According to r²SCAN, monoclinic Na₂RuTaO₆ (P2₁/c, No. 14) has an atomic volume of 11.2 Å^3/atom. According to r²SCAN, tetragonal K₈Ni₂Se₂Cl₇ (I4/mmm, No. 139) has an E_form of -1.78 eV per atom. According to PBE+U, cubic CuCo₃Ru₄O₁₂ (Im3̄, No. 204) has a magnetic moment of 0.00 μB per atom. At the r2SCAN+rVV10 level, tetragonal CaLa₂Se₄ (P4/mmm, No. 123) shows a computed energy band gap of 0.14 eV.